At the DFT (r2SCAN) level, K$_2$TeBr$_4$ [#139] shows an atomic volume of 36.2 Å^3/atom.
According to Stillinger-Weber (force field), Cd3HgSTe3 [Pm] (at 6 GPa) has an atomic volume of 28.1 Å^3/atom.